Within r2SCAN+rVV10, tetragonal Ga4Mn2Y in I4/mmm, no. 139 is found to have a formation energy of -0.42 eV/atom.
The (110) surface of LaScPd2 in P4/mmm (4.8 Å film) was studied in LDA (remark: doubtful: it includes the strain energy of another functional's geometry), where its surface energy equals 1.02 J/m2.
Within r2SCAN, an As substitutional on N (As_N) (next to 3 Hf and 3 Sc) in rhombohedral Hf3Sc5N8 in R-3m, no. 166 (substituted fraction x = 1/16) is found to have a substitution energy of 5.21 eV.
A Cd substitutional on In (Cd_In) in trigonal In2Se in P-3m1, no. 164 (substituted fraction x = 1/18) was studied in PBEsol, where its substitution energy equals -0.02 eV.
The (001) surface of HfFe4Ge6 in I-42m (8.6 Å film) was studied in LDA, where its theoretical band gap equals 0.00 eV.
A neutral Rb monovacancy (V_Rb) in tetragonal HfRb2ClBr5 in I4mm, no. 107 (36-atom host supercell) was studied in r2SCAN+D3(BJ)-ATM (remark: doubtful: the cell's symmetry or starting geometry may have kept it from a lower structure), where its theoretical gap between filled and empty levels equals 0.000 eV.
A neutral Ru-on-Ga antisite (Ru_Ga) in tetragonal Ga2Ru2YB in P4/mmm, no. 123 (24-atom host supercell, chemical potentials taken from the elemental phases) was studied in SevenNet-0 (machine-learned potential), where its formation energy equals 2.22 eV.
Within HSEsol, a neutral V-on-Ru antisite in TiV2Ru in F-43m (32-atom cell) is found to have a density of states within about 0.4 eV of the Fermi level of 0.942 states/eV per atom.
triclinic Mo2Sc2C3 in P-1, no. 2 was studied in OFR2, where its density of states within about 0.4 eV of the Fermi level equals 0.390 states/eV per atom.
The (010) surface of LiMnF4 in P21/c (11.6 Å film) was studied in r2SCAN, where its surface energy equals 0.48 J/m2.
Within BEEF-vdW, trigonal MoNbSi2C4 in P3m1, no. 156 is found to have a density of states within about 0.4 eV of the Fermi level of 0.479 states/eV per atom.
orthorhombic CrCoAs2 in Pmn2_1, no. 31 was studied in PBEsol, where its magnetic moment equals 0.53 μB/atom.
monoclinic Mo2YLaN6 in Pm, no. 6 was studied in TM (remark: doubtful), where its hole mass (harmonic mean over directions) equals 0.989 m_e.
Within r2SCAN+D3(BJ), a sheet of NbS2H in R3m (3 layers) is found to have a cleavage energy of 0.44 J/m2.
A neutral I-on-Te antisite (I_Te) (site 3 of 7) in triclinic As5Te7I in P1, no. 1 (26-atom host supercell, chemical potentials taken from the elemental phases) was studied in rev-vdW-DF2, where its formation energy equals -0.04 eV.
A (100) film of Ba3Al2GeSi (about 11 Å thick (on the ordered crystal's own axes)) was studied in HSE06, where its density of states within about 0.2 eV of the Fermi level equals 0.685 states/eV per atom.